Computed values

(101)-oriented alpha-cristobalite SiO2 with 4.9 Q3 Si-OH surface sites per nm², band of the skeletal bend at CH bonded to two C and Hf (the lower in wavenumber of 2 such; 2 modes per cell) at the reacting site after the step O-Hf(C5H5)(NMe2)2* → O-HfH(C5H5)(NMe2)* + MeN=CH2 (earlier: HfCp(NMe2)3 binds at O-H and loses NMe2 as HNMe2), 1.6 nm² cell by PBEsol (remark: not checked against measurements; the product may have lower forms; rough, from few k-points) -> infrared band strength per cell, summed over the two in-plane axes 6.2 km/mol
otherwise hydrogen-terminated Si(110) surface, band of the Si-H stretch of SiH bonded to three Si (2 modes per cell) at the reacting site before the step BH3(g) → BH2* + H* (at two bonded surface atoms (bare Si and bare Si)), 1.3 nm² cell by PBEsol (remark: not checked against measurements; rough, from few k-points) -> infrared band strength per cell, summed over the two in-plane axes 140 km/mol
β-Si3N4(0001) with 6.0 NH2/nm² and 6.0 NH/nm², band of the Mo-F stretch of F bonded to Mo (2 modes per cell) at the reacting site after the step N-MoF5* + N2H4 → N-MoF4(NHNH2)* + HF (earlier: MoF6 binds at N-H and loses F as HF; one surface proton had also moved), 1.5 nm² cell by rev-vdW-DF2 (remark: not checked against measurements; the product may have lower forms; less sure, as it couples to atoms that were held) -> IR band intensity per simulation cell (electric field along the surface normal) 2.2 km/mol
hydroxylated α-Al2O3(0001) slab bearing 15.3 bridging OH per square nanometer of surface, band of the C-C stretch of CH bonded to two C and Hf (mixed with the bend of CH bonded to two C and Hf; the 2nd highest in wavenumber of 4 such; 2 modes per cell) at the reacting site after the step O-H* + Hf(MeCp)2Me(OMe) → O-Hf(MeCp)2(OMe)* + CH4, 1.4 nm² cell by r²SCAN+rVV10 (remark: not checked against measurements; the product may have lower forms) -> IR band intensity per simulation cell (electric field along the surface normal) 0.9 km/mol